Formula  Space group  Case  Functional  Remark  Result
rutile tin dioxide  -  Ru_{Sn} defect, charge 0, spin 1, about D2h symmetry, nucleus: Ru with 6 O at 1.98 to 2.01 Å, part of the defect and with the most spin  HSE06  -  net spin on the atom (in its Voronoi cell) 1.564 electrons; net s spin on the atom (in its PAW sphere) 0.006 electrons; net p spin on the atom (in its PAW sphere) 0.005 electrons; net d spin on the atom (in its PAW sphere) 1.526 electrons; net f spin on the atom (in its PAW sphere) 0.001 electrons
silicon  -  Se_{Si}–Sn_{Si}, charge +1, spin 1/2, about C3v symmetry, nucleus: Si with 4 Si at 2.36 Å, 5.81 Å from the atom with the most spin, mean of 6 alike  DD-PBE0 on HSE06 geometries  probably depends on the cell's size  net spin on the atom (in its Voronoi cell) 0.007 electrons
zinc-blende GaP  F-43m  Te on P's site next to a vacancy of Ga, charge -1, spin 1/2, about Cs symmetry, nucleus: P with 3 Ga at 2.35 Å, with the most spin  HSE06  -  net spin on the atom (in its Voronoi cell) 0.640 electrons; net s spin on the atom (in its PAW sphere) 0.025 electrons; net p spin on the atom (in its PAW sphere) 0.338 electrons; net d spin on the atom (in its PAW sphere) -0.001 electrons
alpha-alumina  -  Hf_{Al}–La_{Al}, charge +2, spin 1/2, about C1 symmetry, nucleus: La with 11 O at 2.13 to 3.06 Å, part of the defect, 4.13 Å from the atom with the most spin  r²SCAN on HSE06 geometries  -  net spin on the atom (in its Voronoi cell) 0.035 electrons
4H-silicon carbide  No. 186  S_{Si} defect, 4H polytype, charge -1, spin 1/2, on the quasi-cubic site of Si, about Cs symmetry, nucleus: C with 1 S at 1.87 Å and 3 Si at 1.88 Å, 3.27 Å from the atom with the most spin  HSE06  -  net spin on the atom (in its Voronoi cell) 0.133 electrons; net s spin on the atom (in its PAW sphere) 0.010 electrons; net p spin on the atom (in its PAW sphere) 0.069 electrons
hafnium oxide  No. 29  F_{O}–N_{O}, charge -1, spin 1/2, on the O site with 3 Hf at a mean 2.10 Å and the O site with 4 Hf at a mean 2.18 Å, about C1 symmetry, nucleus: Hf with 7 O at 2.06 to 2.20 Å, 3.3 Å from the atom with the most spin  HSE06  this charge is never the stable one; the electron may be partly the host's own  net spin on the atom (in its Voronoi cell) 0.071 electrons; net p spin on the atom (in its PAW sphere) 0.001 electrons; net d spin on the atom (in its PAW sphere) 0.059 electrons
cubic Y2O3  Ia-3  N on O's site next to N on O's site, charge -1, spin 1/2, about C2 symmetry, nucleus: Y with 1 N at 2.29 Å and 5 O at 2.29 to 2.34 Å, 2.29 Å from the atom with the most spin, mean of 2 alike  r²SCAN on HSE06 geometries  this charge is never the stable one  net spin on the atom (in its Voronoi cell) -0.002 electrons
HfZrO4  Pc  Al on Hf's site next to Ta on Hf's site, polar orthorhombic phase, Hf and Zr in alternate (001) planes, charge -1, spin 1/2, about C1 symmetry, nucleus: Zr with 7 O at 2.02 to 2.31 Å, 3.43 Å from the atom with the most spin  DD-PBE0 on HSE06 geometries  -  net spin on the atom (in its Voronoi cell) 0.012 electrons
monoclinic zirconia  -  Y_{Zr}–H_{i}, charge -1, spin 1/2, about C1 symmetry, nucleus: Zr with 7 O at 2.14 to 2.26 Å and 1 H at 2.35 Å, with the most spin  DD-PBE0 on HSE06 geometries  this charge is never the stable one  net spin on the atom (in its Voronoi cell) 0.352 electrons
zinc-blende GaAs  F-43m  O on As's site next to Si on Ga's site, charge -1, spin 1/2, about Cs symmetry, nucleus: Si with 1 O at 1.60 Å and 3 As at 2.37 to 2.50 Å, part of the defect, 3.8 Å from the atom with the most spin  DD-PBE0 on HSE06 geometries  this charge is never the stable one  net spin on the atom (in its Voronoi cell) 0.002 electrons
rutile TiO2  P42/mnm  Cr on Ti's site, charge +1, spin 1/2, about C1 symmetry, nucleus: Ti with 6 O at 1.90 to 2.01 Å, 2.94 Å from the atom with the most spin  DD-PBE0 on HSE06 geometries  -  net spin on the atom (in its Voronoi cell) 0.006 electrons
zircon (ZrSiO4)  -  V_{O}–H_{i}, charge 0, spin 1/2, about Cs symmetry, nucleus: Si with 1 H at 1.47 Å and 3 O at 1.61 to 1.62 Å, 3.2 Å from the atom with the most spin  PBEsol on HSE06 geometries  this charge is never the stable one  net spin on the atom (in its Voronoi cell) 0.043 electrons
hafnon (hafnium silicate)  -  Y_{Hf}–H_{i}, charge +1, spin 1/2, about C1 symmetry, nucleus: Y with 8 O at 2.14 to 2.63 Å and 1 H at 2.62 Å, part of the defect, 2.63 Å from the atom with the most spin  r²SCAN on HSE06 geometries  -  net spin on the atom (in its Voronoi cell) 0.001 electrons
diamond (carbon)  -  W_{C} defect, charge -1, spin 1/2, about D2d symmetry, nucleus: C with 4 C at 1.52 to 1.54 Å, 5.06 Å from the atom with the most spin, mean of 4 alike  r²SCAN on HSE06 geometries  -  net spin on the atom (in its Voronoi cell) 0.002 electrons
aluminum nitride  -  Li_{Al}–Sc_{Al}, charge 0, spin 1, about Cs symmetry, nucleus: Sc with 5 N at 2.02 to 2.88 Å, part of the defect, 4.42 Å from the atom with the most spin  r²SCAN on HSE06 geometries  -  net spin on the atom (in its Voronoi cell) 0.011 electrons
gallium nitride  -  Mn_{Ga}–V_{Ga}, charge +1, spin 2, about C1 symmetry, nucleus: Mn with 4 N at 1.68 to 1.86 Å, part of the defect and with the most spin  r²SCAN on HSE06 geometries  a state with opposed spins is lower; the ground state is unsure  net spin on the atom (in its Voronoi cell) 1.935 electrons